FeNiZn2 [P4/mmm] by SevenNet-0 (machine-learned potential) (remark: doubtful: it relaxed to a cell whose proportions differ from the given one's by over 8%) -> Voigt–Reuss–Hill shear modulus 43.26 GPa, isotropic Young's modulus in the Voigt–Reuss–Hill (VRH) scheme 117.2 GPa, elastic stiffness coefficient c11 229.9 GPa, elastic stiffness coefficient c12 104.8 GPa, elastic stiffness coefficient c13 105.4 GPa, elastic stiffness coefficient c33 147.8 GPa
ordered Mg0.2Hg0.2Zn0.6S0.6Te0.4 [Cm] by MACE-MPA-0+D3(BJ) (machine-learned potential) -> Voigt–Reuss–Hill shear modulus 15.94 GPa, isotropic Young's modulus in the Voigt–Reuss–Hill (VRH) scheme 43.52 GPa, Voigt-Reuss-Hill Poisson ratio ν_VRH 0.365, longitudinal sound velocity v_l (polycrystalline) 3.779 km/s, shear sound speed (polycrystalline) 1.744 km/s, Debye temperature from elastic constants 201.5 K
Al2Se2Te [I41md] by PBEsol -> Voigt–Reuss–Hill shear modulus 16.68 GPa, isotropic Young's modulus in the Voigt–Reuss–Hill (VRH) scheme 40.59 GPa, elastic stiffness coefficient c11 55.41 GPa, elastic stiffness coefficient c12 10.62 GPa, elastic stiffness coefficient c13 11.21 GPa
ordered AlP0.25As0.5Sb0.25 [R3m] by PET-OMat-S (machine-learned potential) -> Voigt–Reuss–Hill shear modulus 36.05 GPa, isotropic Young's modulus in the Voigt–Reuss–Hill (VRH) scheme 90.84 GPa, elastic stiffness coefficient c11 114.3 GPa, elastic stiffness coefficient c12 37.03 GPa, elastic stiffness coefficient c13 33.86 GPa, elastic stiffness coefficient c33 130.6 GPa
NaAgZnSnS4 [I-4] by LDA -> Voigt–Reuss–Hill shear modulus 13.99 GPa, isotropic Young's modulus in the Voigt–Reuss–Hill (VRH) scheme 38.76 GPa, maximum phonon frequency at Γ (simulation cell) 346.3 cm^-1, Voigt-Reuss-Hill Poisson ratio ν_VRH 0.385
CdHfN2 [I-42d] by MACE-MPA-0+D3(BJ) (machine-learned potential) -> Voigt–Reuss–Hill shear modulus 41.26 GPa, isotropic Young's modulus in the Voigt–Reuss–Hill (VRH) scheme 111.7 GPa, elastic stiffness coefficient c11 152.6 GPa, elastic stiffness coefficient c12 108.4 GPa, elastic stiffness coefficient c13 112.0 GPa, elastic stiffness coefficient c33 182.5 GPa
ordered Sc0.8Al0.2N [I4/m] by PET-OMAD-S (machine-learned potential) -> Voigt–Reuss–Hill shear modulus 158.1 GPa, isotropic Young's modulus in the Voigt–Reuss–Hill (VRH) scheme 378.9 GPa, elastic stiffness coefficient c11 413.7 GPa, elastic stiffness coefficient c12 113.3 GPa, elastic stiffness coefficient c13 106.5 GPa, elastic stiffness coefficient c33 400.8 GPa
Li2CdTi6C3 [Cm] by PET-OMat-S (machine-learned potential) -> Voigt–Reuss–Hill shear modulus 37.91 GPa, isotropic Young's modulus in the Voigt–Reuss–Hill (VRH) scheme 98.19 GPa, maximum phonon frequency at Γ (simulation cell) 669.0 cm^-1, mixing enthalpy with respect to R3m LiTi2C and R3m CdTi2C -31.96 meV per atom, Voigt-Reuss-Hill Poisson ratio ν_VRH 0.295, longitudinal sound velocity v_l (polycrystalline) 5.606 km/s
Ag2Ni3Sn2 [R-3m] by MACE-MPA-0 (machine-learned potential) -> Voigt–Reuss–Hill shear modulus 29.38 GPa, isotropic Young's modulus in the Voigt–Reuss–Hill (VRH) scheme 80.14 GPa, elastic stiffness coefficient c11 175.5 GPa, elastic stiffness coefficient c12 110.9 GPa, elastic stiffness coefficient c13 53.12 GPa, elastic stiffness coefficient c33 129.6 GPa
AuAgCu [I4mm] by PET-OMAD-S (machine-learned potential) -> Voigt–Reuss–Hill shear modulus 38.12 GPa, isotropic Young's modulus in the Voigt–Reuss–Hill (VRH) scheme 104.8 GPa, elastic stiffness coefficient c11 199.4 GPa, elastic stiffness coefficient c12 100.8 GPa, elastic stiffness coefficient c13 125.2 GPa, elastic stiffness coefficient c33 155.8 GPa
MgZr2Zn [P4mm] by MACE-MPA-0 (machine-learned potential) -> Voigt–Reuss–Hill shear modulus 34.39 GPa, isotropic Young's modulus in the Voigt–Reuss–Hill (VRH) scheme 87.95 GPa, elastic stiffness coefficient c11 119.0 GPa, elastic stiffness coefficient c12 31.47 GPa, elastic stiffness coefficient c13 52.22 GPa, elastic stiffness coefficient c33 87.46 GPa
W10CuAg [Immm] by PET-OMat-S (machine-learned potential) -> Voigt–Reuss–Hill shear modulus 82.19 GPa, isotropic Young's modulus in the Voigt–Reuss–Hill (VRH) scheme 222.2 GPa, maximum phonon frequency at Γ (simulation cell) 197.5 cm^-1, mixing enthalpy with respect to Cmmm W5Ag and Cmmm W5Cu 0.778 meV per atom, Voigt-Reuss-Hill Poisson ratio ν_VRH 0.352, longitudinal sound velocity v_l (polycrystalline) 4.558 km/s
AuGaSeS [C2] by SevenNet-l3i5 (machine-learned potential) -> Voigt–Reuss–Hill shear modulus 7.60 GPa, isotropic Young's modulus in the Voigt–Reuss–Hill (VRH) scheme 20.42 GPa, maximum phonon frequency at Γ (simulation cell) 348.4 cm^-1, mixing enthalpy with respect to I-42m AuGaSe2 and I-42m AuGaS2 -1.130 meV per atom, Voigt-Reuss-Hill Poisson ratio ν_VRH 0.344, longitudinal sound velocity v_l (polycrystalline) 2.314 km/s
Ti2MoNi [P4/mmm] by SevenNet-0 (machine-learned potential) -> Voigt–Reuss–Hill shear modulus 9.13 GPa, isotropic Young's modulus in the Voigt–Reuss–Hill (VRH) scheme 26.95 GPa, elastic stiffness coefficient c11 231.3 GPa, elastic stiffness coefficient c12 170.6 GPa, elastic stiffness coefficient c13 164.8 GPa, elastic stiffness coefficient c33 219.3 GPa
ordered CuGa0.5Al0.5O2 [P-3m1] by PET-OMAD-S (machine-learned potential) -> Voigt–Reuss–Hill shear modulus 64.30 GPa, isotropic Young's modulus in the Voigt–Reuss–Hill (VRH) scheme 171.4 GPa, elastic stiffness coefficient c11 257.2 GPa, elastic stiffness coefficient c12 86.92 GPa, elastic stiffness coefficient c13 100.0 GPa, elastic stiffness coefficient c33 526.4 GPa
YZr3 [P-6m2] by PET-OMat-S (machine-learned potential) -> Voigt–Reuss–Hill shear modulus 39.62 GPa, isotropic Young's modulus in the Voigt–Reuss–Hill (VRH) scheme 100.8 GPa, elastic stiffness coefficient c11 127.3 GPa, elastic stiffness coefficient c12 50.44 GPa, elastic stiffness coefficient c13 40.52 GPa, elastic stiffness coefficient c33 148.2 GPa
InWO4 [Cmmm] by MACE-MPA-0 (machine-learned potential) (remark: doubtful: it relaxed to a cell whose proportions differ from the given one's by over 8%) -> Voigt–Reuss–Hill shear modulus 74.83 GPa, isotropic Young's modulus in the Voigt–Reuss–Hill (VRH) scheme 197.4 GPa, Voigt-Reuss-Hill Poisson ratio ν_VRH 0.319, longitudinal sound velocity v_l (polycrystalline) 5.973 km/s, shear sound speed (polycrystalline) 3.080 km/s, Debye temperature from elastic constants 439.8 K
In2Al2NSb3 [Pmm2] by PET-OMat-S (machine-learned potential) -> Voigt–Reuss–Hill shear modulus 19.89 GPa, isotropic Young's modulus in the Voigt–Reuss–Hill (VRH) scheme 52.63 GPa, Voigt-Reuss-Hill Poisson ratio ν_VRH 0.323, longitudinal sound velocity v_l (polycrystalline) 3.823 km/s, shear sound speed (polycrystalline) 1.955 km/s, Debye temperature from elastic constants 218.9 K
GaVO4 [I-4] by GAM -> Voigt–Reuss–Hill shear modulus 9.65 GPa, isotropic Young's modulus in the Voigt–Reuss–Hill (VRH) scheme 22.13 GPa, elastic stiffness coefficient c11 31.45 GPa, elastic stiffness coefficient c12 -13.23 GPa, elastic stiffness coefficient c13 7.94 GPa
CsLiTeCl6 [P312] by PBEsol -> Voigt–Reuss–Hill shear modulus 5.35 GPa, isotropic Young's modulus in the Voigt–Reuss–Hill (VRH) scheme 14.15 GPa, elastic stiffness coefficient c11 22.21 GPa, elastic stiffness coefficient c12 9.85 GPa, elastic stiffness coefficient c13 9.37 GPa
HfSn3S6Se2 [C2/m] by PBEsol -> Voigt–Reuss–Hill shear modulus 24.16 GPa, isotropic Young's modulus in the Voigt–Reuss–Hill (VRH) scheme 59.97 GPa, Voigt-Reuss-Hill Poisson ratio ν_VRH 0.241, longitudinal sound velocity v_l (polycrystalline) 3.709 km/s, shear sound speed (polycrystalline) 2.166 km/s
In2Al5As7 [I-4m2] by PET-OMat-S+D3(BJ) (machine-learned potential) -> Voigt–Reuss–Hill shear modulus 34.32 GPa, isotropic Young's modulus in the Voigt–Reuss–Hill (VRH) scheme 87.99 GPa, elastic stiffness coefficient c11 121.0 GPa, elastic stiffness coefficient c12 29.62 GPa, elastic stiffness coefficient c13 52.06 GPa, elastic stiffness coefficient c33 96.25 GPa
KCdSb [P4/nmm] by PET-OMAD-S (machine-learned potential) -> Voigt–Reuss–Hill shear modulus 12.80 GPa, isotropic Young's modulus in the Voigt–Reuss–Hill (VRH) scheme 32.34 GPa, elastic stiffness coefficient c11 49.37 GPa, elastic stiffness coefficient c12 10.37 GPa, elastic stiffness coefficient c13 13.34 GPa, elastic stiffness coefficient c33 34.38 GPa
Mg2GeO4 [I-42d] by PBEsol -> Voigt–Reuss–Hill shear modulus 34.37 GPa, isotropic Young's modulus in the Voigt–Reuss–Hill (VRH) scheme 88.20 GPa, elastic stiffness coefficient c11 90.98 GPa, elastic stiffness coefficient c12 67.95 GPa, elastic stiffness coefficient c13 46.88 GPa, elastic stiffness coefficient c33 104.3 GPa; vs experimental value: Mg2GeO4 (spinel, Fd-3m): shear modulus = 110 GPa (single crystal, 298 K)